compound; space group; system; theory; remark; result
bare Cu2O(111) surface; -; "surface Cu atom (bonded to O, and to N of the adsorbate; 0.6 Å below the adsorbate-free surface's top heavy atom) beside intact adsorbed aniline, adsorbed at an areal density of 0.81/nm²"; HSE06 ΔSCF on r²SCAN+rVV10 geometries; "its lab check passed, but had no case like this; another termination may be more stable; the surface is metastable, as it has a lower form; includes a rearrangement of the slab; its calibration, in a metal, may not carry over; less sure for a transition metal in a compound"; binding energy Eb of the copper 2p3/2 level with respect to the vacuum level of the surface without adsorbates (calibrated to one measured line) 937.93 eV
RuTi; Pm-3m, #221; N trapped at a vacancy of Ti, N coordinated by 1 Ru and 4 Ti, one Ru displaced from its own site onto the Ti sublattice, vacancy formation energy included, N supplied by NH3 with H2 released, removed Ti referenced to elemental Ti; r2SCAN; not checked against measurements; "solution energy E_sol excluding zero-point energy 4.22 eV; heat of solution with zero-point correction 3.81 eV"
a-InGaZnO4 (6.9 OH/nm²); -; band of the O-H stretch of hydrogen-bonded OH bonded to two Zn (one mode per cell) at the reacting site after the step O-H* + O-WF5* → (O)2WF4* + HF (earlier: WF6 binds at O-H and loses F as HF), A_cell = 1.2 nm²; PBEsol; "not checked against measurements; one small patch, and a learned potential made the glass; the product may have lower forms"; infrared band strength per cell for out-of-plane polarisation 83 km/mol
rutile TiO2; -; Mn_{Ti}, spin-polarized, total moment 4 μB at charge state -1 and 5 μB at charge state -2; HISS; "depends on the cell's size; the host also self-traps holes; such barriers missed their lab check, and real ones can be far lower"; ΔEb for h⁺ capture (Marcus), initial charge state -2 0.27 eV